formula  theory  remark  W_sep [J/m2]
TiN(100)/Nd2S3(101) interface  r2SCAN+rVV10  this method failed a lab check: work of separation  0.597